DFT results

- Mg2Co2In in Immm: r2SCAN meta-GGA volume scaling exponent of the magnetic moment 1.13, bulk modulus under hydrostatic loading 73.4 GPa
- CaMgSc in P4/nmm: r2SCAN meta-GGA volume scaling exponent of the magnetic moment 0.28, bulk modulus under hydrostatic loading 31.8 GPa
- MnPdPtCu in F-43m: r2SCAN meta-GGA volume scaling exponent of the magnetic moment 0.29, bulk modulus under hydrostatic loading 172 GPa
- YSc2Mg5 in I4/mmm: r2SCAN meta-GGA volume scaling exponent of the magnetic moment 0.26, bulk modulus under hydrostatic loading 46.1 GPa
- PdPtV in Cmcm: r2SCAN meta-GGA volume scaling exponent of the magnetic moment 2.07, bulk modulus under hydrostatic loading 204 GPa
- FePt4 in C2: r2SCAN meta-GGA volume scaling exponent of the magnetic moment 0.27, bulk modulus under hydrostatic loading 244 GPa
- MgTiZn4 in Pmmm: r2SCAN meta-GGA volume scaling exponent of the magnetic moment 1.62, bulk modulus under hydrostatic loading 86.8 GPa
- Sc2Ti3Zn2 in R3m: r2SCAN meta-GGA volume scaling exponent of the magnetic moment 13.2, bulk modulus under hydrostatic loading 90.2 GPa
- Ca5MnPb3 in P6_3/mcm: r2SCAN meta-GGA volume scaling exponent of the magnetic moment 0.19, bulk modulus under hydrostatic loading 35.3 GPa
- La5PtZn4 in P4/mmm: r2SCAN meta-GGA volume scaling exponent of the magnetic moment 3.63, bulk modulus under hydrostatic loading 55.6 GPa
- WRuPt4 in C2/m: r2SCAN meta-GGA volume scaling exponent of the magnetic moment 14.5, bulk modulus under hydrostatic loading 294 GPa
- LaAg2F6 in C2/m: r2SCAN meta-GGA volume scaling exponent of the magnetic moment -0.09, bulk modulus under hydrostatic loading 42.8 GPa
- FeMnV4 in C2/m: r2SCAN meta-GGA volume scaling exponent of the magnetic moment 4.25, bulk modulus under hydrostatic loading 103 GPa
- As3GeLa2Rh4 in P-4m2: r2SCAN meta-GGA volume scaling exponent of the magnetic moment 5.21, bulk modulus under hydrostatic loading 140 GPa
- Mn8Ta3Ti in P3m1: r2SCAN meta-GGA volume scaling exponent of the magnetic moment 2.18, bulk modulus under hydrostatic loading 109 GPa
- Fe10Si in C2/m: r2SCAN meta-GGA volume scaling exponent of the magnetic moment 0.66, bulk modulus under hydrostatic loading 180 GPa
- Sc4CoCu2 in Cmmm: r2SCAN meta-GGA volume scaling exponent of the magnetic moment 1.86, bulk modulus under hydrostatic loading 80.4 GPa
- AlCoTiZn in F-43m: r2SCAN meta-GGA volume scaling exponent of the magnetic moment 4.84, bulk modulus under hydrostatic loading 139 GPa
- B6Co20Mn3 in Fm-3m: r2SCAN meta-GGA volume scaling exponent of the magnetic moment 1.40, bulk modulus under hydrostatic loading 202 GPa
- Sr6Ga2N in Fm-3m: r2SCAN meta-GGA volume scaling exponent of the magnetic moment -0.04, bulk modulus under hydrostatic loading 25.7 GPa
- HfSe6V2 in C2/m: r2SCAN+rVV10 volume scaling exponent of the magnetic moment 0.40, bulk modulus under hydrostatic loading 30.9 GPa
- AgNiSe2 in R-3m: r2SCAN meta-GGA volume scaling exponent of the magnetic moment 1.53, bulk modulus under hydrostatic loading 82.5 GPa
- FeMn2O4 in C2/m: r2SCAN+U volume scaling exponent of the magnetic moment 0.27, bulk modulus under hydrostatic loading 166 GPa
- PrHg in Pm-3m: r2SCAN meta-GGA (remark: 4f moments left out) volume scaling exponent of the magnetic moment 0.19, bulk modulus under hydrostatic loading 60.4 GPa
- CuScZnZr in F-43m: r2SCAN meta-GGA volume scaling exponent of the magnetic moment 0.20, bulk modulus under hydrostatic loading 102 GPa
- Sc6Ag2CO in Fm-3m: r2SCAN meta-GGA volume scaling exponent of the magnetic moment -0.19, bulk modulus under hydrostatic loading 104 GPa
- Al2CrCuRh4 in P4/mmm: r2SCAN meta-GGA volume scaling exponent of the magnetic moment 1.05, bulk modulus under hydrostatic loading 212 GPa
- Ni7Ti6Zn16 in Fm-3m: r2SCAN meta-GGA volume scaling exponent of the magnetic moment 1.33, bulk modulus under hydrostatic loading 136 GPa
- MnPd11 in Immm: r2SCAN meta-GGA volume scaling exponent of the magnetic moment 0.43, bulk modulus under hydrostatic loading 176 GPa
- ZrMnSn in P63/mmc: r2SCAN meta-GGA volume scaling exponent of the magnetic moment 0.54, bulk modulus under hydrostatic loading 88.7 GPa
- CoFeW in Imma: r2SCAN meta-GGA volume scaling exponent of the magnetic moment 2.87, bulk modulus under hydrostatic loading 174 GPa
- Fe7Ge6Hf4 in Im-3m: r2SCAN meta-GGA volume scaling exponent of the magnetic moment 1.97, bulk modulus under hydrostatic loading 130 GPa